Simulation summary

1. Sn_3 on clean GaN(10-10), minimum-energy piled-up or vertical arrangement: r2SCAN+rVV10 d_min(Sn-Sn) in the cluster 2.66 Å, shortest distance to a surface N atom 2.17 Å, cluster charge by Bader (QTAIM) partitioning 0.44 e, total Hirshfeld spin moment of the cluster 0.0 μ_B, adhesion energy relative to the free cluster frozen in its supported geometry (positive = bound) 3.28 eV
2. Sn_3 on clean α-Al2O3(0001), minimum-energy piled-up or vertical arrangement: r2SCAN+rVV10 d_min(Sn-Sn) in the cluster 2.67 Å, shortest distance to a surface O atom 2.18 Å, cluster charge by Bader (QTAIM) partitioning 0.01 e, total Hirshfeld spin moment of the cluster 0.0 μ_B, adhesion energy relative to the free cluster frozen in its supported geometry (positive = bound) 1.91 eV
3. 3-atom Sn cluster on the unpassivated (001) surface of β-Mo2N-type tetragonal W2N, minimum-energy piled-up or vertical arrangement: GGA-PBEsol (remark: the program warned about an electronic state; the surface is metastable, as it has a lower form) d_min(Sn-Sn) in the cluster 2.64 Å, shortest distance to a surface N atom 2.40 Å, cluster charge by Bader (QTAIM) partitioning -0.11 e, total Hirshfeld spin moment of the cluster 1.0 μ_B, adhesion energy relative to the free cluster frozen in its supported geometry (positive = bound) 2.36 eV
4. Sn_5 cluster on α-cristobalite SiO2(101) with 4.9 single silanols per nm², minimum-energy piled-up or vertical arrangement: r2SCAN+rVV10 d_min(Sn-Sn) in the cluster 2.80 Å, shortest distance to a surface O atom 2.97 Å, cluster charge by Bader (QTAIM) partitioning 0.14 e, total Hirshfeld spin moment of the cluster 0.0 μ_B, adhesion energy relative to the free cluster frozen in its supported geometry (positive = bound) 0.65 eV